When OH* dissociation to H* + O* on Al-terminated ZrAl3(110) (D0₂₃ structure) is calculated with rev-vdW-DF2 (remark: this method missed its lab check), the forward activation barrier from the adsorbed reactant is 0.93 eV. We ran r²SCAN+rVV10//rev-vdW-DF2 on *CH3CH2I → *C2H5 + *I on CO*-precovered Mo(110), 10.7 CO* nm⁻² (periodic surface cell of 1.12 square nanometres) (remark: the same calculation in rev-vdW-DF2 missed its lab check on clean surfaces' barriers) and found that its forward activation barrier from the adsorbed reactant is 1.07 eV, its activation barrier for the back reaction starting from separately adsorbed products is 2.52 eV, its TS energy vs. gas-phase reactant is 0.41 eV and its transition-state energy relative to that on the clean surface, both referenced to the gas phase is 1.72 eV. We ran RPBE//rev-vdW-DF2 on the reaction Ti(C6H6)2* → Ti(C6H6)* + C6H6* on Si-terminated C49-TiSi2(021) (axes a < c < b) (remark: the path may rise further; only an estimate, as no saddle converged; the reactant is unbound in this method, so this means little) and found that its forward activation barrier from the adsorbed reactant is 0.31 eV. When splitting of CHC(C)CC* into CCCC* + CH* on the mixed aluminum/ruthenium-terminated RuAl(110) surface is calculated with RPBE//rev-vdW-DF2, the forward activation barrier from the adsorbed reactant is 0.39 eV. When the CF3C(O)2CHC(CF3)O* → hfac* + O* reaction on the (100) facet of Rh (hfac: hexafluoroacetylacetonate) is calculated with r²SCAN+rVV10//rev-vdW-DF2 (remark: the same calculation in rev-vdW-DF2 missed its lab check; the barrier may be too low, as DFT didn't follow the whole path), the forward activation barrier from the adsorbed reactant is 0.52 eV. We ran optB88-vdW//rev-vdW-DF2 on the reaction Cu(Cp)* → Cu(cyclo[CCHCHCHCH])* + H* on Al/Cu-terminated θ-CuAl2(101) (remark: the same calculation in rev-vdW-DF2 missed its lab check) and found that its forward activation barrier from the adsorbed reactant is 1.49 eV. We ran r²SCAN+rVV10//rev-vdW-DF2 on the reaction HCOOH* → CHOH* + O* on Ru(0001) precovered with 0.6 p-cymene per nm² (1.59 nm² cell, cymene: p-cymene) (remark: the same calculation in rev-vdW-DF2 missed its lab check on clean surfaces' barriers) and found that its forward activation barrier from the adsorbed reactant is 0.47 eV. We ran rev-vdW-DF2 on the reaction Ir(hfac)(CO)2* → Ir(CO)2* + hfac* on Ir(111) precovered with 5.6 CO per nm² (1.61 nm² cell, hfac: hexafluoroacetylacetonate) (remark: this method missed its lab check on clean surfaces' barriers; DFT didn't follow the whole path) and found that its forward activation barrier from the adsorbed reactant is 0.62 eV and its TS energy vs. gas-phase reactant is -0.89 eV. We ran r²SCAN+rVV10//rev-vdW-DF2 on the reaction Si2Cl6* → 2 SiCl3* on Si-terminated TaSi2(10-12) precovered with 2.6 N(CH3)2 per nm² (periodic surface cell of 1.53 square nanometres) (remark: the same calculation in rev-vdW-DF2 missed its lab check on clean surfaces' barriers; a lower path, on which other bonds change too, may exist; only an estimate, as no saddle converged) and found that its forward activation barrier from the adsorbed reactant is 1.65 eV, its TS energy vs. gas-phase reactant is 0.97 eV and its transition-state energy relative to that on the clean surface, both referenced to the gas phase is 0.60 eV. We ran r²SCAN+rVV10//rev-vdW-DF2 on C–SiI2 bond scission in cyclo[C(CH3)(SiI2)CHCHCHCH]* giving (MeCp)* + SiI2* on Si-terminated HfSi(210) (lattice axes b < c < a) (remark: the same calculation in rev-vdW-DF2 missed its lab check) and found that its forward activation barrier from the adsorbed reactant is 1.04 eV. When the surface reaction Al(CH3CH(CH2)CH3)(CH2CHCH2)(ads) → Al(CH2CHCH2)(ads) + CH3CH(CH2)CH3(ads) on the Al termination of NiAl(100) is calculated with r²SCAN+rVV10//rev-vdW-DF2 (remark: the same calculation in rev-vdW-DF2 missed its lab check), the forward activation barrier from the adsorbed reactant is 1.04 eV. When the reaction SiIOC(CH3)(CHC(CH3)(O))* → acac* + SiI* on Ni/Si-terminated NiSi(010) (axes b < a < c) (acac: acetylacetonate) is calculated with rev-vdW-DF2 (remark: this method missed its lab check), the forward activation barrier from the adsorbed reactant is 0.03 eV. We ran optB88-vdW//rev-vdW-DF2 on the SiH3CH3* → SiH2CH3* + H* step on a RhSi(011) surface (MnP type, b < a < c) terminated by Si and precovered with 12.6 Si atoms per nm² (periodic surface cell of 1.58 square nanometres) (remark: the same calculation in rev-vdW-DF2 missed its lab check on clean surfaces' barriers; the search may have missed a lower arrangement of the layer) and found that its forward activation barrier from the adsorbed reactant is 0.66 eV, its activation barrier for the back reaction starting from separately adsorbed products is 1.38 eV and its TS energy vs. gas-phase reactant is 0.24 eV. When the SiHCl2–Cl bond-breaking step SiHCl3* → SiHCl2* + Cl* on Si-terminated t-MoSi2(112) with 2.4 (CH3)3CN nm⁻² preadsorbed (periodic surface cell of 1.65 square nanometres) is calculated with rev-vdW-DF2 (remark: this method missed its lab check on clean surfaces' barriers; the barrier may be too low, as DFT didn't follow the whole path), the forward activation barrier from the adsorbed reactant is 1.57 eV and the TS energy vs. gas-phase reactant is 1.20 eV. When bond scission in Ni(CO)4* to give Ni(CO)3* and CO* on Si-terminated NiSi2(111) with a pre-existing Ni adlayer of 15.6 atoms per nm² (periodic surface cell of 1.15 square nanometres) is calculated with rev-vdW-DF2 (remark: this method missed its lab check on clean surfaces' barriers; an adsorbed state may be short-lived; it may split as it lands; the saddle is mainly another motion than the bond's breaking), the forward activation barrier from the adsorbed reactant is 0.10 eV. When the reaction SiH4* → SiH3* + H* on Si-terminated Mo3Si(110) precovered with 3.7 N(CH3)2 per nm² (1.35 nm² cell) is calculated with optB88-vdW//rev-vdW-DF2 (remark: the same calculation in rev-vdW-DF2 missed its lab check on clean surfaces' barriers; the layer rearranges into a higher form than its reference, and a lower one may exist; the search may have missed a lower arrangement of the layer; the top lies below the separated reactants or products), the forward activation barrier from the adsorbed reactant is 0.34 eV, the activation barrier for the back reaction starting from separately adsorbed products is -0.03 eV, the TS energy vs. gas-phase reactant is -0.63 eV and the transition-state energy relative to that on the clean surface, both referenced to the gas phase is 0.42 eV. We ran RPBE//rev-vdW-DF2 on HCHO(ads) → HCO(ads) + H(ads) on clean Si-terminated ZrSi2(021), axes c < a < b and found that its forward activation barrier from the adsorbed reactant is 1.29 eV and its TS energy vs. gas-phase reactant is 0.04 eV. We ran rev-vdW-DF2 on Si2Cl6(ads) → SiCl2SiCl3(ads) + Cl(ads) on Si-terminated CoSi2(111) at an Cl precoverage of 8.1 nm⁻² (periodic surface cell of 1.12 square nanometres) (remark: this method missed its lab check on clean surfaces' barriers; the surface itself rearranges; the saddle has no imaginary mode on a rigid slab; the layer rearranges into a higher form than its reference, and a lower one may exist; the saddle is mainly another motion than the bond's breaking) and found that its forward activation barrier from the adsorbed reactant is 3.75 eV. When the reaction AlH(CH3)2* → AlH(CH3)* + CH3* on Al/Sc-terminated Al3Sc(111) precovered with 4.3 N(CH3)2 per nm² (1.16 nm² cell) is calculated with optB88-vdW//rev-vdW-DF2 (remark: the same calculation in rev-vdW-DF2 missed its lab check on clean surfaces' barriers; the barrier may be far too high, as the path may not begin at the reactant's lowest pose; the surface itself rearranges), the forward activation barrier from the adsorbed reactant is 1.53 eV and the TS energy vs. gas-phase reactant is -0.16 eV. When the reaction AlH2(iPr-amd)* → AlH(iPr-amd)* + H* on Al/Cu-terminated η2-CuAl(001) (axes b < c < a) (iPr-amd: N,N'-diisopropylacetamidinate) is calculated with r²SCAN+rVV10//rev-vdW-DF2 (remark: the same calculation in rev-vdW-DF2 missed its lab check), the forward activation barrier from the adsorbed reactant is 1.12 eV and the TS energy vs. gas-phase reactant is -1.39 eV. When the reaction AlH3(N(CH3)3)* → AlH2(N(CH3)3)* + H* on Al-terminated Al3Ta(110) precovered with 5.7 I per nm² (periodic surface cell of 1.4 square nanometres) is calculated with RPBE//rev-vdW-DF2 (remark: the layer rearranges into a higher form than its reference, and a lower one may exist; an adsorbed state may be short-lived), the forward activation barrier from the adsorbed reactant is 0.38 eV. We ran rev-vdW-DF2 on the reaction Hf(CH3)(NH2)Cp2* → Hf(NH2)Cp2* + CH3* on Hf/N-terminated HfN(100) (remark: this method missed its lab check) and found that its forward activation barrier from the adsorbed reactant is 0.63 eV. When the surface step Ni(CH2CHCH2)2* → Ni(CH2CHCH2)(CH2CHCH)* + H* on the Ni termination of δ-Ni2Si(100) (cell axes b < a < c) covered beforehand with 2.9 N(CH3)2 per nm² (periodic surface cell of 1.05 square nanometres) is calculated with rev-vdW-DF2 (remark: this method missed its lab check on clean surfaces' barriers; the layer rearranges into a higher form than its reference, and a lower one may exist; an adsorbed state may be short-lived), the forward activation barrier from the adsorbed reactant is 0.77 eV.